Computed values

r²SCAN run on K2LiPO4 [C2/m] finished: Pugh's ductility index (B/G) = 1.89, longitudinal wave velocity = 5.58 km/s, transverse speed of sound = 3.11 km/s, average sound velocity = 3.46 km/s, Debye temperature (ΘD) = 431 K, minimum lattice thermal conductivity = 1.1 W/mK
r²SCAN run on orthorhombic BaSbO(BO3) [Pnma, No. 62] finished: Pugh's ductility index (B/G) = 2.06, longitudinal wave velocity = 4.16 km/s, transverse speed of sound = 2.26 km/s, average sound velocity = 2.52 km/s, Debye temperature (ΘD) = 301 K, minimum lattice thermal conductivity = 0.78 W/mK
r²SCAN run on rhombohedral Co2ZnSn4 [R-3m, No. 166] (remark: metallic, and in good metals electrons carry most of the heat) finished: Pugh's ductility index (B/G) = 2.05, longitudinal wave velocity = 4.39 km/s, transverse speed of sound = 2.39 km/s, average sound velocity = 2.66 km/s, Debye temperature (ΘD) = 297 K, minimum lattice thermal conductivity = 0.71 W/mK
r²SCAN run on hexagonal Eu2Ni12P7 [P-6, No. 174] (remark: metallic, and in good metals electrons carry most of the heat) finished: Pugh's ductility index (B/G) = 2.40, longitudinal wave velocity = 5.77 km/s, transverse speed of sound = 2.99 km/s, average sound velocity = 3.34 km/s, Debye temperature (ΘD) = 429 K, minimum lattice thermal conductivity = 1.2 W/mK
r²SCAN run on tetragonal Sr5Al2Bi [I4/mcm, No. 140] (remark: metallic, and in good metals electrons carry most of the heat) finished: Pugh's ductility index (B/G) = 1.54, longitudinal wave velocity = 3.52 km/s, transverse speed of sound = 2.07 km/s, average sound velocity = 2.30 km/s, Debye temperature (ΘD) = 205 K, minimum lattice thermal conductivity = 0.38 W/mK
r²SCAN run on monoclinic MnFeB2 [P2_1/m, No. 11] (remark: metallic, and in good metals electrons carry most of the heat) finished: Pugh's ductility index (B/G) = 1.28, longitudinal wave velocity = 8.48 km/s, transverse speed of sound = 5.24 km/s, average sound velocity = 5.78 km/s, Debye temperature (ΘD) = 852 K, minimum lattice thermal conductivity = 2.6 W/mK
r²SCAN+rVV10 run on Sr3AlP3 [Cmce] finished: Pugh's ductility index (B/G) = 1.83, longitudinal wave velocity = 5.19 km/s, transverse speed of sound = 2.91 km/s, average sound velocity = 3.24 km/s, Debye temperature (ΘD) = 324 K, minimum lattice thermal conductivity = 0.69 W/mK
r²SCAN run on tetragonal MgGa2Sn [P4/mmm, No. 123] (remark: metallic, and in good metals electrons carry most of the heat) finished: Pugh's ductility index (B/G) = 5.92, longitudinal wave velocity = 3.41 km/s, transverse speed of sound = 1.27 km/s, average sound velocity = 1.44 km/s, Debye temperature (ΘD) = 156 K, minimum lattice thermal conductivity = 0.44 W/mK